Q: What does r²SCAN on r²SCAN+rVV10 geometries give for a surface O atom (bonded to Si, and to Mo of the adsorbate; 0.3 Å below the adsorbate-free surface's top heavy atom) beside the adsorbed product of the step O-MoCl4* + H2O2 → O-MoCl3(OOH)* + HCl (earlier: MoCl5 binds at O-H and loses Cl as HCl) on α-cristobalite SiO2(101) with 4.9 single silanols per nm² (coverage 0.61 per nm²) (remark: the product may have lower forms)?
A: The Bader charge on O in the ground state is -1.26 e and the Bader charge of O with the core hole (hole charge included) is -0.79 e.

Task: estimate the LAK + Landauer transport result for Sc at the Σ7 (321)[-111] symmetric tilt grain boundary in bcc Mo (substituting for Mo, 1.08 solute atoms per nm²) (remark: the same calculation in r2SCAN missed its lab check on pure metals' clean boundaries; may not be converged).
Answer: ΔRA relative to the clean boundary 0.1 fΩ m², area-normalized resistance 0.902 fΩ m², electron reflection coefficient R (mean) 50.8 % and Landauer conductance divided by cross-sectional area 0.5636 ×10¹⁵ S/m²

Task: estimate the r²SCAN+rVV10 result for a surface Cu atom (bonded to H and 7 Cu, and to Si of the adsorbate; 0.1 Å above the adsorbate-free surface's top heavy atom; one of 2 alike) beside the adsorbed product of the step SiH2Cl2 → SiH2Cl* + Cl* on clean Cu(110) surface (surface coverage 0.93 nm⁻²) (remark: the product may have lower forms).
Answer: d(Cu–H) 1.68 Å, smallest bond length d(Cu–Cu) 2.47 Å, Cu-Cu bond length (max) 2.55 Å and bond length between surface Cu and adsorbate Si 2.34 Å

Q: What does RPBE//rev-vdW-DF2 give for the Ir(hfac)(CO)2* → Ir(hfac)(CO)* + CO* step on an iridium(211) surface precovered with 7.7 oxygen atoms per nm² (1.82 nm² cell, hfac: hexafluoroacetylacetonate) (remark: the barrier may be far too high, as the path may not begin at the reactant's lowest pose; it binds differently on the clean surface)?
A: The transition-state energy relative to that on the clean surface, both referenced to the gas phase is 3.76 eV.

Task: estimate the DFT-HSE06 result for O interstitial near the amorphous Al2O3/amorphous In3GaZn2O8 interface (2.5 Å into the amorphous In3GaZn2O8 from interface 2, bonded to 1 Ga + 2 In + 1 Zn at charge +1, bonded to 3 In + 1 Zn at charge -2) (remark: one site in one model; the glass itself may hold the carrier; this method missed its lab check).
Answer: (0/-2) charge transition level above the VBM of amorphous In3GaZn2O8 1.95 eV, CTL (0/-2) depth below the a-In3GaZn2O8 CBM 0.32 eV, (0/-2) charge transition level above the VBM of amorphous Al2O3 2.44 eV and CTL (0/-2) depth below the a-Al2O3 CBM 3.00 eV

Q: What does r²SCAN+rVV10 give for cubic zinc-blende GaN with 25% of the cations substituted by Mg and 8.33% by Mo (fully relaxed, single Ga32Mg12Mo4N48 SQS)?
A: The effective CN of Ga is 3.8, the mean interatomic distance from Ga to its bonded neighbors is 1.947 Å, the effective CN of Mg is 3.8, the mean interatomic distance from Mg to its bonded neighbors is 2.047 Å, the effective CN of Mo is 4.0 and the mean interatomic distance from Mo to its bonded neighbors is 1.867 Å.

Q: What does ωB97M-V/SMD//B3LYP-D4 give for the aqueous cleavage of the Si-N bond of SiF3-NHCH3 (a cluster model of SiCN) by F⁻ (3 further explicit waters, etchant at 1 mol/L, associative path) (remark: this method missed its lab check; no saddle was found, so a constrained structure stands in for it)?
A: The electronic energy ΔE of the first TS (formation of the silicon-fluorine bond) with the isolated reactants as zero is -26.3 kJ mol⁻¹.

Task: estimate the HSE06-D3//r²SCAN+rVV10 result for SiH3(NMe2) adsorbed on AlN(10-10), with one NH2 on each top Al and one H on each top N (coverage 1.08 per nm², intact) (remark: not checked against measurements).
Answer: electronic adsorption energy ΔE_ads, exothermic negative -0.52 eV